Simulation summary

Formula	Symmetry	System	Theory	Remark	Result	experiment
monoclinic Ca₂LaYAg₂Te₆	C2/m, No. 12	-	MACE-MPA-0 (machine-learned potential)	-	transverse wave speed c_T in a polycrystalline solid 1.621 km s⁻¹; Θ_D (elastic) 171.9 K	-
PdCuSn4	Fmmm	Cd substituting for Cu, 1 in 4	PBEsol	-	density of states within about 0.4 eV of the Fermi energy 0.415 states/eV per atom	-
rhombohedral RbCrSe₂	R3m, No. 160	(112̄0) surface, film 3.8 angstroms in thickness	PBEsol+DMFT	-	calculated E_g 0.00 eV	-
orthorhombic BaTiO₃	Amm2, No. 38	-	LDA	-	calculated widest band gap in the vicinity of the Fermi level 2.066 eV; calculated ε(lowest unoccupied) − ε(highest occupied) 2.066 eV	BaTiO3 (P4mm): band gap = 3.1 eV (single crystal)
orthorhombic V₂TiO₅	Cmcm, No. 63	(001) surface, film 14.6 angstroms in thickness	HISS	-	calculated E_g 3.10 eV	-
rhombohedral BaCu₂In	R3̄m, No. 166	(112̄0) surface, film 9.0 angstroms in thickness	LDA	doubtful: it includes the strain energy of another functional's geometry	surface energy per unit area 0.93 J/m²	-
Ag12CuIn3	P4/mmm	neutral Ag vacancy (site 2 of 5), 32-atom cell	PBEsol	-	density of states within about 0.4 eV of the Fermi energy 0.308 states/eV per atom	-
V2Cr2GaSe8	Imm2	(110) surface, 15.1 Å film	vdW-DF-C09	-	magnetization M 0.68 μ_B/atom	-